Formula & Space group & Case & Method & Remark & Conduction-band effective mass [m0] \\
\hline
rhombohedral LuAl3O6 & R3 & +2.25% biaxial strain in the (11-20) plane & mBJ & - & 0.41 \\
Mo2SSe2Te & P21/m & +2.4% biaxial strain in the (001) plane, other dimensions held & PBE+D3(BJ) & - & 0.77 \\
trigonal GeSi3 & P3m1 & - & GFN1-xTB (tight binding) & - & 0.30 \\
orthorhombic TiSiO4 & Cmmm & - & PBEsol+U & - & 0.87 \\
cubic Sr2TiSnO6 & Fm-3m & - & DFT-PBE & doubtful & 2.96 \\
Sc6InAlN8 & P-42m & - & DFT (LDA) & - & 0.38 \\
monoclinic Pb2ZrSnO6 & Cm & - & DFT-r2SCAN & - & 0.35 \\
tetragonal CsPbBr2Cl & P4/mmm & +1.6% biaxial strain in the (100) plane, other dimensions held & WC & - & 0.21 \\
LaLuAl2O6 & R3 & +1% biaxial strain in the (0001) plane & LAK & doubtful & 3.30 \\
rhombohedral GeSi4 & R3m & - & DFT-PBEsol & - & 0.27 \\
hexagonal BaAlGaO3Br2 & P-62c & - & AM05 & - & 0.34 \\
rhombohedral Na2TaNbO6 & R-3 & - & DFT-r2SCAN & doubtful & 0.51 \\
orthorhombic GeSc2Se2Te2 & Imm2 & - & DFT-r2SCAN & - & 0.49 \\
cubic SnSi3C4 & P-43m & - & DFT-PBE & - & 0.56 \\
orthorhombic InB7N8 & Cmm2 & - & optB86b-vdW & - & 0.75 \\
rhombohedral Ge4SnSiN8 & R3m & +1% biaxial strain in the (0001) plane, other dimensions held & DFT-PBEsol & doubtful & 0.56 \\
hexagonal KCaCO3F & P-6m2 & -2% biaxial strain in the (0001) plane & DFT-PBE & - & 0.61 \\
trigonal Ga4Se3S & P3m1 & -1% uniaxial strain along [1-100] & PBE+D3(BJ) & - & 0.14 \\
cubic perovskite LaAlO3 & - & +1.6% biaxial strain in the (001) plane & DFT-PBEsol & - & 0.51 \\
rhombohedral LaBiAl2O6 & R32 & - & DFT (LDA) & - & 0.31 \\
monoclinic Al2PAs & Cm & +1.6% biaxial strain in the (001) plane & DFT-PBE & doubtful & 0.33 \\
triclinic Al5GaWO12 & P1 & - & DFT-PBE & doubtful & 3.21 \\
Sc2Ge2Te5 & P-3m1 & - & rev-vdW-DF2 & - & 0.50 \\
Ge8SSe7 & Cm & -2.25% uniaxial strain along [010] & GLLB-SC & - & 0.26 \\